| formula | symmetry | system | functional | remark | result |
|---|---|---|---|---|---|
| the gas-phase reaction [Al(OSiMe3)3]2 → 2 Al(OSiMe3)3 | - | - | a collision-limit estimate on r²SCAN-D4//PBE0-D3(BJ) | not checked against measurements | log10 of the upper-bound first-order rate constant (s⁻¹) in the high-pressure limit at 200 °C -10.9; log10 of the upper-bound first-order rate constant (s⁻¹) in the high-pressure limit at 300 °C -5.1; log10 of the upper-bound first-order rate constant (s⁻¹) in the high-pressure limit at 400 °C -1.1 |
| Zr9Pt11 | #87 | geometry optimized at the r²SCAN level | LAK + Boltzmann transport with a constant mean free path | not checked against measurements | Δρ⊥/ρ0 (orbital, averaged over three axes, Bλ = 100 T·nm) 4.2 %; Δρ⊥/ρ0 (orbital, averaged over three axes, Bλ = 1000 T·nm) 93 %; orbital LMR at B × MFP = 100 T nm (mean of three axes) 1.9 %; orbital LMR at B × MFP = 1000 T nm (mean of three axes) 29 % |
| 4-atom Ir nanocluster on β-Si3N4(10-10) whose surface holds 4.5 NH2 and 4.5 NH per nm² | - | best structure from the search, no reaction with the substrate | PBEsol | the same calculation in r2SCAN+rVV10 missed its lab check; may include a change of the surface itself; an atom lies within the surface; rests on an intact structure that is metastable against reacting with the surface | formation energy per atom with respect to bulk metal 3.03 eV; average binding energy per atom of the supported cluster, free-atom reference (positive = bound) 5.35 eV; energy to split into supported clusters of 2 and 2 atoms 4.77 eV |
| fluorine substituting for oxygen in amorphous In2O3 | - | charge: +1, species: fluoride, F neighbors: In 2.13 Å, In 2.23 Å, In 2.33 Å | r2SCAN | a learned potential made the glass | harmonic frequency of the defect's highest localized mode with the host clamped 359 cm^-1; Bader charge on that F atom -0.79 e |
| gas-phase dissociative ionization e⁻ + BCl(OEt) → BCl⁺ + OEt + 2 e⁻ | - | - | r²SCAN-D4//ωB97X-D3(BJ) | not checked against measurements; a structure keeps a stray imaginary mode | Eth (thermochemical, 0 K) 13.86 eV |
| amorphous In-Ga oxide (In:Ga = 3:1) | - | O atom (bonded to 3 In; 2.67 Å from the defect) at an O vacancy holding one H (charge +1; as H on metal; the missing O was bonded to 3 In and 1 Ga; nearest metals Ga at 1.8 Å, In at 2.3 Å, In at 2.4 Å, In at 2.8 Å and In at 3.7 Å) | r2SCAN | not checked against measurements; a learned potential made the glass; without the cell's charged background, about 0.2 eV higher per unit of positive charge; with the core hole its sign may differ | initial-state oxygen 1s core-electron binding energy minus its mean value in the film without defects -0.24 eV; change in the atom's initial-state O 1s binding energy on introducing the defect 0.12 eV |
| amorphous indium-gallium oxide (1:2 In:Ga) | - | O atom (bonded to 2 In and 1 Ga; 3.79 Å from the defect) at interstitial H (charge -1; as H on metal; nearest metals In at 1.8 Å, In at 2.0 Å, Ga at 2.8 Å, In at 3.0 Å and In at 3.6 Å) | LAK on r²SCAN geometries | such values missed their lab check; a learned potential made the glass; usually not the lowest form at this charge; includes a lasting rearrangement of the glass | ¹⁷O quadrupole coupling C_Q (eQV_zz/h) 4.79 MHz |
| single substitutional Mg impurity in the surface plane of Pd(100) | - | - | rev-vdW-DF2 | this method missed its lab check on pure metals | Mg_Pd defect formation energy with chemical potentials from solid Mg and solid Pd -2.16 eV; segregation energy ΔE_seg referenced to a like site 3.9 Å beneath the surface (negative values favour this site) -0.02 eV |
| reaction 5/4 Mo3Si(s) + SiH4(g) → 3/4 Mo5Si3(s) + 2 H2(g) | - | - | r²SCAN+rVV10//rev-vdW-DF2 | not checked against measurements | ΔE_elec of reaction -0.94 eV; free energy of reaction, ΔGr, at 200 °C and a partial pressure of 1 bar for each gas -1.47 eV; free energy of reaction, ΔGr, at 300 °C and a partial pressure of 1 bar for each gas -1.57 eV; free energy of reaction, ΔGr, at 400 °C and a partial pressure of 1 bar for each gas -1.67 eV |
| antipolar orthorhombic (Pbca) ZrO2 with Mn on 9.38% of the cation sites and compensating vacancies on 4.69% of the O sites | - | stress-free, one quasi-random Zr29Mn3O61 cell | LDA | not checked against measurements; a more distorted form of the stress-free polar phase is lower | ΔE relative to the polar Pca2_1 phase -11.0 meV per formula unit |
| c-boron nitride | - | P_B, neutral, defect concentration 1 × 10²⁰ cm⁻³ | r²SCAN + T-matrix and Boltzmann transport | this method missed its lab check | kL (T = 200 K) 707 W/m-K; kL (T = 400 K) 295 W/m-K; kL (T = 600 K) 240 W/m-K |
| non-crystalline Al2O3 layer over a non-crystalline InGa3Zn2O8 underlayer | - | Zn atom (bonded to 3 O at 1.92 to 2.12 Å and 1 Cl at 2.36 Å; bonded to the added Cl; 0.2 Å into the amorphous InGa3Zn2O8 from the interface) at an O vacancy with added Cl (charge +1; 0.8 Å into the amorphous InGa3Zn2O8 from the interface) in a stack | r²SCAN ΔSCF on HSE06 geometries | atoms' shifts narrowly missed their lab check; one small model of the interface | EB(Zn 2p, with defect) − EB(Zn 2p, same atom without defect) 0.76 eV |
| PtAl2 (platinum dialuminide) | #225 | V_Pt–H complex | RPBE on rescaled r²SCAN geometries | not checked against measurements | log₁₀ cv for 50% H trapping at 100 °C (cv in vacancies per host atom) -8.3; log₁₀ cv for 50% H trapping at 400 °C (cv in vacancies per host atom) -4.8; log₁₀ cv for 50% H trapping at 800 °C (cv in vacancies per host atom) -3.2 |
| underdense amorphous InGaZnO4 of density 4.75 g/cm³ | - | O atom (bonded to 1 In and 2 Zn at 1.86 to 2.00 Å), quenched, defect-free, sample ID 6 | LAK on r²SCAN geometries | such values missed their lab check; a learned potential made the glass | ¹⁷O quadrupole coupling C_Q (eQV_zz/h) 4.29 MHz |
| t-ZrO2:Mn (P42/nmc) with 6.25% Mn on the cation sublattice and 3.12% charge-compensating V_O on the O sublattice | - | zero stress, one Zr30Mn2O62 special quasirandom structure (SQS) | HSE06 on r²SCAN+rVV10 geometries | the same calculation in r2SCAN+rVV10 missed its lab check | ΔE relative to the polar Pca2_1 phase -4.2 meV per formula unit |
| non-crystalline Ga2O3 | - | O atom (bonded to 4 Ga; 3.31 Å from the defect) at interstitial H (charge -1; as H on metal; nearest metals Ga at 1.6 Å, Ga at 2.8 Å, Ga at 2.9 Å, Ga at 3.0 Å and Ga at 3.2 Å) | r2SCAN | not checked against measurements; a learned potential made the glass; usually not the lowest form at this charge; without the cell's charged background, about 0.2 eV higher per unit of positive charge; with the core hole its sign may differ | initial-state oxygen 1s core-electron binding energy minus its mean value in the film without defects -0.48 eV; change in the atom's initial-state O 1s binding energy on introducing the defect 0.02 eV |